When KPdPS4 (No. 136) is calculated with r2SCAN+rVV10, the vibrational free energy (50 K) is 43 meV/atom, the vibrational free energy (100 K) is 39 meV/atom, the vibrational free energy (200 K) is 21 meV/atom, the vibrational free energy (298 K) is -7 meV/atom, the vibrational free energy (600 K) is -132 meV/atom and the vibrational free energy (1000 K) is -355 meV/atom.